First-principles data

At the PET-OMat-S (machine-learned potential) level, CsKAgInCl<sub>6</sub> (P4/nmm, #129) shows a bulk modulus of 19 GPa.